Calculated properties

HSE06 gives InNiSb (F-43m, cubic) a DOS near EF (about ±0.2 eV) of 0.269 states/eV per atom and an average electron speed at the Fermi level of 9.267 10⁵ m/s.
rSCAN predicts that SnCdS2 (P3m1, trigonal) (at the lattice parameters of SnHgS2) has a DOS near EF (about ±0.2 eV) of 0.246 states/eV per atom.
OFR2 predicts that LaRu (Pm-3m, cubic) has a DOS near EF (about ±0.2 eV) of 0.723 states/eV per atom, a ħω_p (directional average) of 6.139 eV and a ρ0λ averaged over transport directions of 8.828 10⁻¹⁶ Ω m².
AM05 gives Ti4C5 (I4/m, tetragonal) a DOS near EF (about ±0.2 eV) of 0.374 states/eV per atom.
HSE12s+SOC gives NbMo5PtAl (Pmm2, orthorhombic) a DOS near EF (about ±0.2 eV) of 0.754 states/eV per atom.
HSE06 gives Sc2NbAlC (P4/mmm, tetragonal) (at the lattice parameters of Sc2ZrAlC) a DOS near EF (about ±0.2 eV) of 0.444 states/eV per atom.
PBEsol gives La2Ir2Zn (Immm, orthorhombic) a DOS near EF (about ±0.2 eV) of 0.697 states/eV per atom, a Voigt–Reuss–Hill shear modulus of 22.18 GPa, a VRH-averaged elastic modulus E of 62.48 GPa, a ħω_p (directional average) of 4.331 eV, a ρ0λ averaged over transport directions of 13.00 10⁻¹⁶ Ω m² and a ν (Hill average) of 0.408.
HSE06 predicts that MnTe2 (manganese ditelluride) (P-3m1, trigonal) (at the lattice parameters of VTe2) has a DOS near EF (about ±0.2 eV) of 0.377 states/eV per atom, a spin polarization P close to the Fermi level of 71.24 % and a maximum local spin moment of 3.995 μB. Measurements on unstrained MnTe2 (cubic, Pa-3) find an ordered moment of 5 μB (for Mn, 4.2 K).
r2SCAN+rVV10 predicts that ZnV2Ga4 (I4/mmm, tetragonal) (at the lattice parameters of MgV2Ga4) has a DOS near EF (about ±0.2 eV) of 0.413 states/eV per atom.
PBEsol+SOC gives KMoCl6 (R-3) a DOS near EF (about ±0.2 eV) of 0.713 states/eV per atom, a maximum local spin moment of 0.819 μB and a maximum magnitude of the site-projected orbital moment of 0.169 μB.
TASK predicts that MnFe2Pt3 (P2/m) (on the lattice of MnFe2Ni3) has a DOS near EF (about ±0.2 eV) of 0.457 states/eV per atom, a spin polarization P close to the Fermi level of -17.15 % and a maximum local spin moment of 3.518 μB.
WC gives Y3PtAl3Si2 (P-62m, hexagonal) a DOS near EF (about ±0.2 eV) of 0.397 states/eV per atom.
LAK gives RuCu3Ni2 (P3m1, trigonal) a DOS near EF (about ±0.2 eV) of 0.599 states/eV per atom, a spin polarization P close to the Fermi level of -34.00 % and a maximum local spin moment of 1.116 μB.
r2SCAN gives TiAg2Al3 (Pm, monoclinic) (at the lattice parameters of TiCu2Al3) a DOS near EF (about ±0.2 eV) of 0.322 states/eV per atom, a ħω_p (directional average) of 4.674 eV and a ρ0λ averaged over transport directions of 15.36 10⁻¹⁶ Ω m².
PBEsol predicts that Na2Cu2ZrSe4 (C2/m) (on the lattice of Na2Cu2ZrS4) has a DOS near EF (about ±0.2 eV) of 0.099 states/eV per atom.
r2SCAN gives Au2AgPd2Sn (P-4m2, tetragonal) a DOS near EF (about ±0.2 eV) of 0.340 states/eV per atom, a ħω_p (directional average) of 4.593 eV, an unscreened plasma energy in the basal plane of 4.541 eV, a c-axis Drude plasma frequency of 4.695 eV, a ρ0λ averaged over transport directions of 17.15 10⁻¹⁶ Ω m² and an in-plane ρ0 × λ (⊥ c) of 18.32 10⁻¹⁶ Ω m².
HSE06 gives Ti2N (dititanium nitride) (P-3m1, trigonal) (shear strain of +1.2% between the [11-20] and [1-100] directions) a DOS near EF (about ±0.2 eV) of 0.680 states/eV per atom, an average electron speed at the Fermi level of 3.121 10⁵ m/s, a total energy per atom referenced to zero strain of 1.016 meV/atom and a tangential stress of 2.151 GPa.
PBEsol predicts that LaScGa2 (P4/mmm, tetragonal) has a DOS near EF (about ±0.2 eV) of 0.596 states/eV per atom, an average electron speed at the Fermi level of 3.734 10⁵ m/s, a Voigt–Reuss–Hill shear modulus of 35.58 GPa, a VRH-averaged elastic modulus E of 91.37 GPa, an elastic constant C11 of 87.27 GPa and an elastic constant C12 of 64.61 GPa.
HSE06 predicts that ordered Hf0.75Zr0.25N (P4/mmm, tetragonal) has a DOS near EF (about ±0.2 eV) of 0.262 states/eV per atom, a Voigt–Reuss–Hill shear modulus of 162.0 GPa, a VRH-averaged elastic modulus E of 408.1 GPa, an elastic constant C11 of 477.6 GPa, an elastic constant C12 of 249.3 GPa and an elastic constant C13 of 126.7 GPa.
LDA predicts that ZrAuGa (P6_3mc, hexagonal) has a DOS near EF (about ±0.2 eV) of 0.304 states/eV per atom and a total energy with respect to the F-43m structure of -69.90 meV/atom.
r2SCAN predicts that InGa2Bi3 (I-4m2, tetragonal) (at the lattice parameters of InGa2Sb3) has a DOS near EF (about ±0.2 eV) of 0.041 states/eV per atom.
r2SCAN gives YZrSnC (P6_3mc, hexagonal) a DOS near EF (about ±0.2 eV) of 0.253 states/eV per atom.
HISS+SOC gives ordered Mg0.5Cd0.5Pt (I4/mmm, tetragonal) a DOS near EF (about ±0.2 eV) of 0.213 states/eV per atom and an average electron speed at the Fermi level of 11.95 10⁵ m/s.
r2SCAN+rVV10 gives TlNiF6 (R-3, rhombohedral) a DOS near EF (about ±0.2 eV) of 0.395 states/eV per atom, a spin polarization P close to the Fermi level of 100 % and a maximum local spin moment of 0.939 μB.
MS-B86bl gives BaCaSnBi (Pmmm, orthorhombic) a DOS near EF (about ±0.2 eV) of 0.498 states/eV per atom and an average electron speed at the Fermi level of 7.783 10⁵ m/s.
HSEsol predicts that Si7C (Amm2, orthorhombic) has a DOS near EF (about ±0.2 eV) of 0.033 states/eV per atom.
r2SCAN predicts that La2GaSi2 (Immm, orthorhombic) has a DOS near EF (about ±0.2 eV) of 0.636 states/eV per atom, a ħω_p (directional average) of 3.664 eV and a ρ0λ averaged over transport directions of 18.18 10⁻¹⁶ Ω m².
OFR2 gives Y2PdGe (Amm2, orthorhombic) a DOS near EF (about ±0.2 eV) of 0.475 states/eV per atom and an average electron speed at the Fermi level of 3.506 10⁵ m/s.
PBEsol gives Rh2CoNi (C2/m, monoclinic) a DOS near EF (about ±0.2 eV) of 1.424 states/eV per atom, an average electron speed at the Fermi level of 3.279 10⁵ m/s, a spin polarization P close to the Fermi level of -13.83 %, a Voigt–Reuss–Hill shear modulus of 132.2 GPa, a VRH-averaged elastic modulus E of 336.3 GPa and a maximum local spin moment of 1.825 μB.
HSE06 gives MgAuSn (F-43m, cubic) (at the lattice parameters of MgCuSn) a DOS near EF (about ±0.2 eV) of 0.273 states/eV per atom and an average electron speed at the Fermi level of 12.36 10⁵ m/s.
HISS gives ordered WTiSi1.5Ge0.5 (Pm, monoclinic) a DOS near EF (about ±0.2 eV) of 0.391 states/eV per atom.
LDA predicts that BaAuAs2 (Cmcm, orthorhombic) has a DOS near EF (about ±0.2 eV) of 0.370 states/eV per atom.